{"formula": "gallium(III) arsenide", "case": "Ga_As-Si_As, charge +1, spin 1, about Cs symmetry, nucleus: As with 4 Ga at 2.45 to 2.48 Å, 3.88 Å from the atom with the most spin, mean of 2 alike", "xc": "HSE", "remark": "the ground state is unsure; the isotropic part lacks core polarization; in a test radical the isotropic part was over 25% off the all-electron value", "principal ⁷⁵As hyperfine value (smallest in size) [MHz]": 2.45, "principal ⁷⁵As hyperfine value (middle in size) [MHz]": 4.99, "principal ⁷⁵As hyperfine value (largest in size) [MHz]": 26.4}
{"formula": "rutile germanium oxide", "sg": "No. 136", "case": "As_Ge-N_O, charge +1, spin 1/2, about Cs symmetry, nucleus: As with 5 O at 1.81 to 1.86 Å and 1 N at 1.88 Å, part of the defect, 1.88 Å from the atom with the most spin", "xc": "HSE", "remark": "the isotropic part lacks core polarization; in a test radical the isotropic part was over 25% off the all-electron value", "principal ⁷⁵As hyperfine value (smallest in size) [MHz]": -98.0, "principal ⁷⁵As hyperfine value (middle in size) [MHz]": -102, "principal ⁷⁵As hyperfine value (largest in size) [MHz]": -113}